We ran ωB97M-V//PBE0-D3(BJ) on the gas-phase reaction Mo(Me-amd)3 + NH3 → Mo(NH2)(Me-amd)2 + HMe-amd (Me-amd: N,N'-dimethylacetamidinato) (remark: not checked against measurements; the saddle lies below the separated products; the reactants first form a complex; the barrier from the reactants' complex may be much higher) and found that its ΔG‡ (298 K, 1 bar), one step, relative to separated reactants is 33 kJ/mol, its ΔG‡ (500 K, 1 bar), one step, relative to separated reactants is 64 kJ/mol and its ΔG‡ (700 K, 1 bar), one step, relative to separated reactants is 95 kJ/mol.

We ran DD-PBE0 on HSE06 geometries on an Y substitutional on Zr neighboring a La substitutional on Hf in hafnium zirconate (HfZrO4) [Pc] (polar orthorhombic phase, Hf and Zr in alternate (001) planes, charge -1, spin 1/2, about C1 symmetry, nucleus: Hf with 7 O at 2.02 to 2.22 Å, 2.2 Å from the atom with the most spin) (remark: this charge is never the stable one; the defect's images may have set the spin's place) and found that its site spin magnetisation (Voronoi-cell integration) is -0.017 electrons.